Computed values

## cubic strontium titanate (Pm-3m), point defect As<sub>O</sub>
DD-RSH-CAM results
remark: this method missed its lab check
E(1+/3+) - E<sub>VBM</sub>: 3.01 eV
E<sub>CBM</sub> - E(1+/3+): 1.25 eV
E(1-/1+) - E<sub>VBM</sub>: 3.15 eV
E<sub>CBM</sub> - E(1-/1+): 1.12 eV

## rutile MgF2 (P42/mnm), Zr on Mg's site
G0W0@r2SCAN + r2SCAN relaxation energies results
remark: less sure for a partly filled d or f shell; an unsure finite-size correction; the host's gap may be too narrow; not converged with the cell's size; not checked against measurements
E(1+/2+) - E<sub>VBM</sub>: 6.89 eV

## c-silicon, point defect Tl<sub>Si</sub>, ground-state configuration in each charge state
DFT-r2SCAN results
E(1-/0) - E<sub>VBM</sub>: 0.08 eV
pressure coefficient of the (0/-1) charge transition level with respect to the valence band edge: -3 meV/GPa
linear pressure coefficient of E<sub>CBM</sub> − ε(0/-1): -15 meV/GPa
lab value: Si (Fd-3m): defect level above the valence band = 260 meV (for Tl, acceptor, substitutional)

## hexagonal gallium nitride, point defect Si<sub>N</sub>
DFT-HSE06 results
remark: an unsure finite-size correction; the host's gap may be too narrow; not checked against measurements
E(3+/5+) - E<sub>VBM</sub>: 0.73 eV
E<sub>CBM</sub> - E(3+/5+): 2.48 eV

## interstitial vanadium inside the layer in free-standing monolayer 2H-WSe2
r2SCAN+rVV10 results
remark: the same atoms are lower as another defect; such values missed their lab check
E(0/1+) - E<sub>VBM</sub>: 0.90 eV
E<sub>CBM</sub> - E(0/1+): 0.81 eV
(+1/0) charge transition level relative to the vacuum level: -4.45 eV
E(1-/0) - E<sub>VBM</sub>: 1.82 eV
E<sub>CBM</sub> - E(1-/0): -0.12 eV
(0/-1) charge transition level relative to the vacuum level: -3.52 eV

## HfO2 (Pca21), interstitial Au
G0W0@r2SCAN + r2SCAN relaxation energies results
remark: a lower state may be missing; spin-orbit coupling matters here, and is left out; less sure for a partly filled d or f shell; the carriers may be the host's own; the host's gap may be too narrow; not converged with the cell's size; not checked against measurements
E(1+/3+) - E<sub>VBM</sub>: 1.52 eV
E(1-/1+) - E<sub>VBM</sub>: 3.45 eV

## an extra Al atom in amorphous Si2N2O, mean over cells' lowest sites
PBEsol on r2SCAN geometries results
remark: not checked against measurements; a learned potential made the glass; the guest binds to a flaw of the glass in some cells; this method may prefer other sites; a charge between them is left out, as it didn't stay on the guest
E(1+/3+) - E<sub>VBM</sub>: 0.39 eV

## isolated Cl adatom on an unsupported hBN monolayer
rev-vdW-DF2 results
remark: such values missed their lab check
E(0/1+) - E<sub>VBM</sub>: -0.96 eV
(+1/0) charge transition level relative to the vacuum level: -6.93 eV
E(1-/0) - E<sub>VBM</sub>: 1.52 eV
(0/-1) charge transition level relative to the vacuum level: -4.45 eV

## YAG (YAG) (Ia-3d), point defect C<sub>Y</sub>
r2SCAN with HSE06 band edges results
remark: the host's gap may be too narrow; this method missed its lab check
E(0/1+) - E<sub>VBM</sub>: 3.35 eV
E<sub>CBM</sub> - E(0/1+): 2.90 eV
E(1-/0) - E<sub>VBM</sub>: 4.11 eV
E<sub>CBM</sub> - E(1-/0): 2.14 eV
E(2-/1-) - E<sub>VBM</sub>: 4.87 eV
E<sub>CBM</sub> - E(2-/1-): 1.38 eV

## zircon-type hafnium silicate, point defect Bi<sub>Hf</sub>, ground-state configuration in each charge state
DFT-HSE06 results
remark: not checked against measurements
E(1-/0) - E<sub>VBM</sub>: 2.05 eV
pressure coefficient of the (0/-1) charge transition level with respect to the valence band edge: 42 meV/GPa
linear pressure coefficient of E<sub>CBM</sub> − ε(0/-1): -17 meV/GPa

## Si substituting for P in free-standing puckered monolayer black phosphorus
r2SCAN+rVV10 + spin-orbit coupling results
remark: depends on the cell's size; such values missed their lab check
E(0/1+) - E<sub>VBM</sub>: -0.30 eV
E<sub>CBM</sub> - E(0/1+): 1.33 eV
(+1/0) charge transition level relative to the vacuum level: -5.49 eV

## O interstitial in 2:1:1 (In:Ga:Zn) amorphous In-Ga-Zn oxide, site that forms a peroxide in charge state 0, with one O bonded to Ga at 2.01 Å and In at 2.18 Å and the other to In at 2.20, 2.21 and 2.60 Å
DFT-r2SCAN results
remark: a learned potential made the glass; not checked against measurements, and a related check on crystals missed; one site in one model
E(2-/0) - E<sub>VBM</sub>: 0.93 eV

## interstitial W inside the layer in free-standing monolayer WSSe (Janus 2H)
dielectric-dependent range-separated hybrid r2SCAN results
remark: the same atoms are lower as another defect; a charge between them is left out, and may be lower; such values missed their lab check
E(2-/0) - E<sub>VBM</sub>: 2.58 eV
E<sub>CBM</sub> - E(2-/0): 0.18 eV
(0/-2) charge transition level relative to the vacuum level: -3.53 eV

## cubic calcium fluoride (Fm-3m), point defect P<sub>F</sub>
G0W0@r2SCAN + r2SCAN relaxation energies results
remark: an unsure finite-size correction; the host's gap may be too narrow; not converged with the cell's size; not checked against measurements
E(2+/4+) - E<sub>VBM</sub>: 5.12 eV

## a-SiOC with 9% C and no H, with a single Zn interstitial, ground-state site in each structural model, averaged over models
PBEsol on r2SCAN geometries results
remark: not checked against measurements; the glass is a bond-switching model
E(0/2+) - E<sub>VBM</sub>: 1.51 eV

## Nb on Pt's site in free-standing monolayer 1T-PtSe2
r2SCAN+rVV10 results
remark: such values missed their lab check
E(0/1+) - E<sub>VBM</sub>: 0.65 eV
E<sub>CBM</sub> - E(0/1+): 0.92 eV
(+1/0) charge transition level relative to the vacuum level: -5.30 eV
E(1-/0) - E<sub>VBM</sub>: 1.70 eV
E<sub>CBM</sub> - E(1-/0): -0.13 eV
(0/-1) charge transition level relative to the vacuum level: -4.25 eV